Computed values

| Compound | Symmetry | System | Method | ΔV/V [%] |
|---|---|---|---|---|
| SnTi2PbO6 | P4/mmm | at 12 GPa | GGA-PBE | -5.887 |
| Sr2VSnS6 | P-3m1 | at 1.5 GPa | GGA-PBEsol | -3.674 |
| NbInBa2O6 | P4/mmm | at 3 GPa | GGA-PBE | -2.157 |
| D022 TaAl3 | I4/mmm | at 8 GPa | GGA-PBEsol | -5.044 |